## rhombohedral WS₂, atomically thin sheet, 3-layer-thick film
PBE+D3(BJ) results
remark: doubtful
CBM depth below vacuum: 3.88 eV

## PdCoO₂ delafossite
DFT (r2SCAN) results
remark: doubtful
N(E) within ~0.2 eV of EF: 0.119 states/eV per atom

## (010)-oriented ordered SnS₀.₅Te₀.₅ surface (space group Cm, no. 8), slab thickness = 6.4 Å
hybrid DFT (HSE06) results
remark: doubtful: the step to a band edge, which was taken from another method's bands, may not hold here
valence band maximum below the vacuum level: 4.46 eV

## SnSi₅Ge₆ (space group P3m1, no. 156)
PET-OMat-S (machine-learned potential) results
E_f: 0.06 eV per atom

## LaYGeI₂ (space group R3m, no. 160), atomically thin sheet, number of layers: 1
DFT (LDA) results
remark: doubtful
valence band maximum below the vacuum level: 5.02 eV

## ordered Ge₀.₀₆₂₅Si₀.₉₃₇₅ (space group Amm2, no. 38), In(Si) center (site 4 of 8), 1 in every 30 substituted
PET-OMat-S (machine-learned potential) results
substitution energy E_sub: 1.31 eV

## eta2-AlCu
DFT (PBEsol) results
N(E) within ~0.2 eV of EF: 0.215 states/eV per atom

## AuAg (space group R3̄m, no. 166)
DFT (PBEsol) results
N(E) within ~0.4 eV of EF: 0.284 states/eV per atom

## ordered In₀.₅Ga₀.₅Se (space group P6₃mc, no. 186), V(Se)⁰ center (next to 3 In), relative to the pure elements, supercell of 32 atoms
PBE+D3(BJ) results
formation enthalpy: 2.00 eV

## W4SeS7, neutral S vacancy (site 2 of 3) in a sheet, 36-atom cell
HSE06@PBE results
remark: doubtful
valence band maximum below the vacuum level: 5.98 eV

## (010)-oriented SnSi₂Ge₃ surface (space group Imm2, no. 44), 12.1 Å thick hydrogen-passivated film
PET-OMat-S+D3(BJ) (machine-learned potential) results
surface formation energy with respect to the bulk and H₂ molecules: 0.344 J/m2

## (0001)-oriented SnO₂ surface (space group P3₂21, no. 154), slab thickness = 10.6 Å
HSE06@PBE results
valence band maximum below the vacuum level: 8.87 eV
observed: SnO2 (P42/mnm): ionisation energy 8.6 eV

## (010)-oriented ZrGeO₄ surface (space group Cmmm, no. 65), slab thickness = 13.4 Å
DFT (PBE) results
remark: doubtful: it includes the strain energy of another functional's geometry
surface energy: 0.88 J/m2

## BVS₄ (space group I4̄, no. 82)
hybrid DFT (HSE06) results
calculated band gap: 1.49 eV

## ordered Si₀.₅Ge₀.₅O₂ (space group I4₁md, no. 109)
PBE+D3 results
remark: doubtful: it includes the strain energy of another functional's geometry
E_f: -2.12 eV per atom

## ScInAlGaO₆ (space group Cm, no. 8)
B3LYP results
remark: doubtful: it includes the strain energy of another functional's geometry
ΔE_mix vs. Cm In₂AlGaO₆ and Cm Sc₂AlGaO₆: 5.363 meV per atom